Formula	Case	Theory	Remark	Result
the aqueous cleavage of the Ta-O bond of TaO(OH)2-OTaO(OH)2 (a cluster model of Ta2O5) by H2SO4	3 further explicit waters, etchant at 1 mol/L, its parts already together, a path on which the metal first binds the new group	ωB97M-V/C-PCM//B3LYP-D4	this method missed its lab check; the change with temperature is unreliable; the metal has fewer neighbors than in many solids, so may react far more easily than its film; the metal may hold too few waters; ωB97M-V's barriers on metals are below measured ones; forms with a further bridge, which can be much lower, were left out	lg(k/s⁻¹) per bond from Eyring theory at 80 °C and c(preassociated etchant) = 1 mol/L 0.8
reaction of H₃O⁺(aq) with the SiO₂ model cluster SiF₃-OSi(OH)₃ that hydrolyzes the Si–O bond	explicit solvation by 6 further H2O, 1 mol dm⁻³ etchant, by an associative mechanism	PBE0-D3(BJ)/SMD//B3LYP-D4	this method missed its lab check; the change with temperature is unreliable; probably too high, as the hydronium must stay beside the bond	log10 of the per-bond transition state theory rate in s⁻¹ at 80 °C in 1 M etchant 4.7; log10 of the per-bond transition state theory rate in s⁻¹ at 160 °C in 1 M etchant 4.2
aqueous cleavage of the Si-O bond of Si(CH₃)₂-O in the ring Si(CH₃)₂O(SiH₂O) (a cluster model of a low-k organosilicate) by H₃PO₄	explicit solvation by 3 further H2O, 1 mol dm⁻³ etchant, by an associative mechanism	ωB97M-V/C-PCM//B3LYP-D4	this method missed its lab check; the change with temperature is unreliable	log10 of the per-bond transition state theory rate in s⁻¹ at 80 °C in 1 M etchant 2.9; log10 of the per-bond transition state theory rate in s⁻¹ at 160 °C in 1 M etchant 2.9
aqueous oxidation of the Si-P bond of SiH2(OH)-PH2 (a cluster model of phosphorus-doped silicon) by H2O2 with NH3	3 additional explicit water molecules, 1 M preassociated etchant, stepwise oxidation	ωB97M-V/C-PCM//B3LYP-D4	this method missed its lab check; the change with temperature is unreliable	lg(k/s⁻¹) per bond from Eyring theory at 80 °C and c(preassociated etchant) = 1 mol/L 3.0
the aqueous cleavage of the Ge-Si bond of Ge(SiH3)(OH)2-SiH3 (a cluster model of SiGe) by OH⁻	1 further explicit water, etchant at 1 mol/L, associative path	PBE0-D3(BJ)/SMD//B3LYP-D4	this method missed its lab check; the change with temperature is unreliable; with so few waters the barrier may be far off; ωB97M-V's barriers for Ge and SiGe are far above those from measured etch rates	log10 of the per-bond transition state theory rate in s⁻¹ at 80 °C in 1 M etchant 3.1
the aqueous cleavage of the In-N bond of In(OH)2(H2O)-NHIn(OH)2(H2O) (a cluster model of InN) by HF	3 further explicit waters, etchant at 1 mol/L, a path on which the metal first binds the new group	PBE0-D3(BJ)/SMD//B3LYP-D4	this method missed its lab check; the change with temperature is unreliable; the metal has fewer neighbors than in many solids, so may react far more easily than its film; the metal may hold too few waters; ωB97M-V's barriers on metals are below measured ones; forms with a further bridge, which can be much lower, were left out	log10 of the per-bond transition state theory rate in s⁻¹ at 80 °C in 1 M etchant 4.9
the aqueous cleavage of the Ge-Ge bond of GeH(GeH3)(OH)-GeH3 (a cluster model of germanium) by HF2⁻ with NH4⁺	3 further explicit waters, etchant at 1 mol/L, its parts already together, direct path with no adduct	r2SCAN-D4/SMD//B3LYP-D4	this method missed its lab check; the change with temperature is unreliable; a lower path may exist; ωB97M-V's barriers for Ge and SiGe are far above those from measured etch rates	lg(k/s⁻¹) per bond from Eyring theory at 80 °C and c(preassociated etchant) = 1 mol/L -8.2
reaction of SiH₂(GeH₃)–GeH₃ (model compound for SiGe) with HF and the H₃O⁺ ion that cleaves the Si–Ge linkage in water	3 additional explicit water molecules, 1 M preassociated etchant, associative pathway	LC-ωPBE-D3(BJ)/SMD//B3LYP-D4	this method missed its lab check; the change with temperature is unreliable; ωB97M-V's barriers for Ge and SiGe are far above those from measured etch rates	lg(k/s⁻¹) per bond from Eyring theory at 80 °C and c(preassociated etchant) = 1 mol/L -11.2